{"formula": "hafnium zirconium oxide (HfZrO4)", "sg": "I4_1/a, tetragonal", "case": "(110) surface, d_slab = 3.6 Å", "xc": "RPBE", "ionization potential (IP) [eV]": 5.93}